At the r2SCAN+rVV10 level, silver (111) on a β-gallia-structured gallium oxide (010) substrate shows a spacing of 2.14 Å.
At the r2SCAN+rVV10 level, Ru(0001) on Sr-ended SrSnO3(010) (orthorhombic perovskite structure) shows a spacing of 2.42 Å.